compound & space group & system & method & remark & result \\
\hline
CuAl2 & I4/mcm & randomly placed Si atoms on Al sites, 2.9 per 100 lattice sites, or 4% of the Al sites, atoms at rest, averaged over directions & r2SCAN + Kubo-Greenwood on PBEsol geometries & may be somewhat high, as the method gives the perfect crystal a resistivity too & ρ_res 4.9 μΩ-cm; concentration-normalised residual resistivity of the defects 1.7 μΩ cm per % of sites \\
reactant complex of the gas-phase abstraction Cu(hfac)(vtms) + OH → Cu(Si(CH2)(CH3)2(CHCH2))(hfac) + H2O & - & doublet; hfac: hexafluoroacetylacetonate, vtms: vinyltrimethylsilane, SiC5H12 & ωB97X-D3(BJ) & - & carbon–hydrogen distance for the bond that the reaction cleaves 1.10 Å; Mayer bond order of the C–H bond broken in the reaction 0.91; r_O–H (bond formed during the reaction) 2.46 Å; O–H Mayer BO (bond made in the reaction) 0.00 \\
bare Cu2O(111) & - & C atom (bonded to H and 2 C) of intact adsorbed acetylacetone (enol), coverage 0.81 per nm² & PBEsol ΔSCF on r2SCAN+rVV10 geometries & not checked against measurements; another termination may be more stable; the surface is metastable, as it has a lower form; includes a rearrangement of the slab; less sure, as electrons probably drifted into a level that the hole pulls down & C 1s BE shift (ref. C bound to H and 2 C in Hacac vapor) -0.07 eV \\
zinc-blende GaAs & F-43m & Au on Ga's site, charge 0, spin 1, about C3v symmetry, nucleus: Ga with 4 As at 2.43 to 2.46 Å, 3.97 Å from the atom with the most spin, mean of 3 alike & PBEsol on HSE06 geometries & the ground state is unsure; sensitive to the k-mesh & ∫(ρ↑ − ρ↓) dV over the atom's Voronoi cell 0.013 electrons \\
tetragonal barium titanium oxide & - & Cd incorporated on the Ba sublattice & HSE06 & the perfect host is probably unstable at 0 K; the carriers may be the host's own; a charge may not be stable & highest thermodynamically stable charge state 2 e \\
the reactant complex of the gas-phase abstraction Rh(MeCp)(chd) + F → Rh(cyclo[CH2CHCHCHCHCH])(MeCp) + HF & - & doublet; chd: 1,3-cyclohexadiene & PBE0-D3(BJ)//ωB97X-D3(BJ) & not checked against measurements & ΔH_298 with respect to the isolated reactants -229.8 kJ/mol \\
w-Al0.67Sc0.33N(0001) capacitor (Mo(110) electrodes, shorted, V = 0) & - & 8 cation planes thick, ordered alloy with zigzag chains of the rarer cation, bcc Mo strained to fit the film, abrupt single-domain model, with 1/3 H added for each outermost cation at its top interface, polarized away from the top interface & PBEsol on r2SCAN+rVV10 geometries & not checked against measurements & electric field across the film thickness (negative when opposing the polarisation) 1.7 MV/cm \\
wurtzite AlN & P63mc & Os on Al's site, charge -1, spin 1, about C3v symmetry, nucleus: Al with 4 N at 1.87 to 1.93 Å, 3.27 Å from the atom with the most spin, mean of 3 alike & DD-PBE0 on HSE06 geometries & the isotropic part lacks core polarization & isotropic ²⁷Al HFCC 5.30 MHz; b(²⁷Al) = (A_∥ − A_iso)/2 0.48 MHz \\
monoclinic-phase HfO2(-111) without adsorbates & - & one impact of a neutral 25 eV He atom, normal impact, in-plane distance from the aim point 0.80 Å for O (depth 1.2 Å) and 1.59 Å for Hf (depth 1.2 Å), sample at 0 K, depths referenced to the topmost host atom, negative outward & r2SCAN molecular dynamics & the total energy wasn't well conserved; one trajectory, not a mean & projectile kinetic energy E_k at time 13.1 fs 17.74 eV; projectile kinetic energy E_k at time 15.2 fs 19.05 eV; projectile kinetic energy E_k at time 26 fs 4.94 eV; projectile kinetic energy E_k at time 41.7 fs 9.61 eV; projectile kinetic energy E_k at time 85.3 fs 2.61 eV; projectile kinetic energy E_k at time 179.6 fs 0.46 eV \\
amorphous In-Ga-Zn oxide (In:Ga:Zn = 10:1:1) & - & O atom (bonded to 2 In and 1 Ga at 1.90 to 2.17 Å), defect-free, quenched sample 7 & HSE06 on r2SCAN geometries & such values missed their lab check; a learned potential made the glass & ¹⁷O NMR quadrupolar coupling parameter C_Q 5.20 MHz \\
near-interfacial V_Si center in a SiO2-on-Si(111) stack & - & 4.0 Å into the Si from interface 1, Si coordination 4 & r2SCAN & one site in one model; one charge is only metastable; a nearby site is lower; a lower state of another sort isn't counted; the same calculation in HSE06 missed its lab check & thermodynamic charge-state transition energy (+2/+1) from the top of the silicon valence band -0.66 eV; thermodynamic charge-state transition energy (+1/0) from the top of the silicon valence band -0.27 eV; thermodynamic charge-state transition energy (-1/-2) from the top of the silicon valence band 0.92 eV \\
surface step Al(acac)(CH3)2* → Al(CH3)2* + acac* on the ruthenium (10-11) surface & - & acac: acetylacetonate & optB88-vdW//rev-vdW-DF2 & the same calculation in rev-vdW-DF2 missed its lab check; the path may rise further; only an estimate, as no saddle converged & barrier height from the adsorbed reactant to the transition state 1.60 eV; apparent activation energy relative to the gas-phase reactant -1.30 eV \\
Pd2Si (dipalladium silicide) & P-62m & W incorporated on the Si sublattice, most stable of the symmetry-inequivalent sites, chemical-potential limits from the pure elements or the onset of spontaneous vacancies, other compounds neglected & PBEsol on r2SCAN geometries & not checked against measurements & heat of solution of bulk tungsten at the Pd-rich limit 1.49 eV; heat of solution of bulk tungsten at the Si-rich limit 3.79 eV \\
a-InGaO (In:Ga = 1:5) & - & O atom (bonded to 1 In and 2 Ga; 3.43 Å from the defect) at interstitial H (charge +1; as a hydroxyl; nearest metals Ga at 2.3 Å, Ga at 2.5 Å, Ga at 2.5 Å, Ga at 2.7 Å and Ga at 3.2 Å) & HSE06 on r2SCAN geometries & such values missed their lab check; a learned potential made the glass & ¹⁷O NMR quadrupolar coupling parameter C_Q 5.94 MHz \\
Si(111):Br (1 Br per top Si) & - & etch step (*Si)3SiBr + HF(g) → (*Si)2SiBrF + *SiH (HF breaking the Si-Si back bond), cell area 1.15 nm² & r2SCAN+rVV10 & other bonds change too; the product probably lies well above its usual form & ΔZPE of reaction, from isolated reactants to product 0.04 eV \\
Ga3AlP4 & P-43m & Rh on Al's site, an ordered alloy & r2SCAN & this charge state isn't settled & minimum Rh–P interatomic distance in charge state -1 2.33 Å; Δr(Rh) from the lattice site, q = -1 0.01 Å; minimum Rh–P interatomic distance in charge state -2 2.30 Å; Δr(Rh) from the lattice site, q = -2 0.17 Å \\
reaction Ru(C6H6)(chd)* → Ru(C6H6)* + chd* on Al-terminated RuAl(100) precovered with 14.9 Al per nm² & - & 1.61 nm² cell, chd: 1,3-cyclohexadiene & rev-vdW-DF2 & this method missed its lab check on clean surfaces' barriers; the barrier may be too high, as the path starts above the reactants' lowest state; the layer is metastable; no saddle, and the path may rise further & peak energy of the proposed reaction pathway with respect to the adsorbed reactant 3.21 eV; barrier along the proposed path, relative to the gas-phase reactant 2.39 eV \\
Si-terminated tetragonal MoSi2(112) surface with one Si atom at 4.4 Å depth replaced by Ir & - & - & r2SCAN+rVV10 on rescaled rev-vdW-DF2 geometries & the same calculation in rev-vdW-DF2 missed its lab check on pure metals & substitution energy of Ir for Si relative to bulk Ir and bulk Si 2.90 eV \\
α-cristobalite SiO2(101) at a hydroxyl coverage of 4.9 nm⁻² (one OH per silanol Si) & - & reaction Ge-O-H* + ZrCl4 → Ge-O-ZrCl3* + HCl (next cycle's ligand exchange; following O-H* + GeCl4 → O-GeCl3* + HCl and then O-GeCl3* + H2O → O-GeCl2(OH)* + HCl and then O-GeCl2(OH)* + H2O → O-GeCl(OH)2* + HCl and then O-GeCl(OH)2* + H2O → O-Ge(OH)3* + HCl; the grafted Ge is bonded to one O of the surface), cell area 1.63 nm² & r2SCAN+rVV10 & not checked against measurements & energy change on reactant adsorption (adsorbed minus separated) -1.57 eV; ΔE_rxn (separated reactants → separated products) -0.25 eV; reaction energy at the best site found, after byproduct desorption and relative to the separated reactants -0.61 eV; reaction energy from isolated reactants to adsorbed products (before desorption) -0.79 eV; energy change on desorption of the product molecule (adsorbed → gas) 0.54 eV \\
La,Gd-codoped t-Hf0.5Zr0.5O2 (P42/nmc) with 6.25% La and 6.25% Gd on the cation sublattice and 3.12% of O sites vacant for charge compensation & - & 0 GPa, Hf14Zr14La2Gd2O62 quasirandom supercell, single configuration & r2SCAN+rVV10 & not checked against measurements & smallest pseudocubic lattice constant 5.131 Å; pseudocubic lattice parameter b_pc, with a_pc ≤ b_pc ≤ c_pc 5.132 Å; largest pseudocubic lattice parameter 5.180 Å \\
zinc-blende ZnS & - & Cl incorporated on the S sublattice paired with Na incorporated on the Zn sublattice, charge state 0 & r2SCAN & such values missed their lab check, which had only other elements & mean initial-state Zn 2p binding energy shift of 3 atoms at 3.0 Å from the defect centre, relative to the pristine crystal 0.36 eV; mean initial-state S 2p binding energy shift of 3 atoms at 3.3 Å from the defect centre, relative to the pristine crystal -0.77 eV; mean initial-state S 2p binding energy shift of 5 atoms at 3.9 Å from the defect centre, relative to the pristine crystal 0.13 eV; mean initial-state S 2p binding energy shift of 3 atoms at 4.6 Å from the defect centre, relative to the pristine crystal 0.16 eV; mean initial-state Zn 2p binding energy shift of 2 atoms at 5.1 Å from the defect centre, relative to the pristine crystal -0.21 eV \\
substitutional B at the Si dangling-bond position (2 Si + 1 O back bonds) near HfSiO4/Si(001) & - & at a depth of 0.7 Å in Si, measured from interface 1 between its upper (001) face and HfSiO4 & HSE06 & one site in one model; shallow levels aren't counted; a nearby site is lower; a lower state of another sort isn't counted; includes a wider rearrangement of the stack; the carrier is trapped on other atoms nearby & stable defect charge at E_F − E_V = 0, with E_V that of Si 1 e; most stable charge state for a Fermi level at the Si conduction-band edge 0.00 e \\
Cl interstitial in an amorphous In-Ga mixed oxide (In:Ga = 2:1 by moles of metal) & - & E_F at the CBM, referenced to ½Cl2 & r2SCAN & a learned potential made the glass; not checked against measurements & standard deviation of the formation energy over sites, charge state -1 0.32 eV \\
wurtzite gallium(III) nitride & - & Mg incorporated on the Ga sublattice paired with Mn incorporated on the Ga sublattice, charge +1, spin 1, about Cs symmetry, nucleus: N with 1 Mn at 1.76 Å, 2 Ga at 2.02 Å and 1 Mg at 2.14 Å, 1.76 Å from the atom with the most spin & DD-PBE0 on HSE06 geometries & - & isotropic ¹⁴N hfcc -2.42 MHz; nitrogen-14 anisotropic hyperfine parameter (A∥ − a)/2 -2.19 MHz; ∫(ρ↑ − ρ↓) dV over the atom's Voronoi cell -0.019 electrons \\
the gas-phase ion-pair formation e⁻ + Sc(NH2)(OiPr)2 → Sc(NH2)(OiPr)⁺ + OiPr⁻ + e⁻ & - & - & B2GP-PLYP-D3(BJ)//ωB97X-D3(BJ) & not checked against measurements & reaction threshold energy from thermochemistry at 0 K 9.03 eV \\
bare θ-TaN(0001), ending in Ta & - & ordered monolayer of the carboxylic acid C9H18O2 (R-COOH → RCOO* + ½ H2, R = octyl), 4.48 molecules per square nanometre, with 1 in the computational cell & rev-vdW-DF2 & not checked against measurements & Φ_bare 5.31 eV \\
cubic yttrium(III) oxide & Ia-3 & Sn incorporated on the Y sublattice, Y site surrounded by 6 O atoms averaging 2.28 Å away, m_tot(q = +1) = 0 μB, m_tot(q = 0) = 1 μB & r2SCAN & one charge is never the lowest (negative U); the host also self-traps holes; such values missed their lab check & free-to-bound emission linewidth at 0 K (hole capture in charge state 0) 0.66 eV \\
Ti2AlN & P63/mmc & Fe migration by the interstitial mechanism & PBEsol on r2SCAN geometries & not checked against measurements & migration barrier within the (001) plane 0.40 eV; upper bound on the migration barrier for three-dimensional diffusion 4.78 eV; solution energy at the highest saddle point, relative to bulk Fe 2.32 eV \\
B/Rh(111) (single adatom) & - & - & PBEsol & - & nearest-neighbor Rh distance at the saddle point of the minimum-barrier hop 1.89 Å; elevation above the unadsorbed surface's outermost atom at the activated state of the easiest hop 1.20 Å; Bader charge at the saddle point of the lowest-barrier hop 0.44 e; magnitude of the adatom's Hirshfeld magnetic moment (spin only) at the easiest hop's transition state 0.00 Bohr magnetons \\
In-Ga-Zn oxide (amorphous, 2:3:1 metal atomic ratio) & - & Ga atom (bonded to 4 O at 1.84 to 1.91 Å), quenched, defect-free, sample ID 7 & HSE06 on r2SCAN geometries & such values missed their lab check; a learned potential made the glass; the sign means little, as η is near 1 & NQCC C_Q for Ga-71 -18.7 MHz \\
amorphous In-Ga-Zn oxide (In:Ga:Zn = 4:1:1) & - & In atom (bonded to 6 O at 2.09 to 2.24 Å), defect-free, quenched sample 6 & r2SCAN & such values missed their lab check, which had only other elements; a learned potential made the glass & indium-115 quadrupolar coupling C_Q 74 MHz; η (EFG) 0.83 \\
underdense amorphous InGaZnO4 of density 5.53 g/cm³ & - & In atom (with a share of the trapped electrons; neighbours O at 2.12, 2.14, 2.15 and 2.22 Å; nearest metal In at 2.81 Å; 2.49 Å from the defect) at an O vacancy holding one H (charge -1; as H on metal; the missing O was bonded to 3 In and 1 Zn; nearest metals Zn at 2.1 Å, In at 2.3 Å, In at 2.5 Å, In at 2.5 Å and In at 2.8 Å) & LAK on r2SCAN geometries & such values missed their lab check, which had only other elements; a learned potential made the glass; it may ionize in a larger cell; metals trap two of the electrons, and in HSE06 such forms are almost never as stable as charge +1 & indium-115 quadrupolar coupling C_Q 285 MHz; η (EFG) 0.53 \\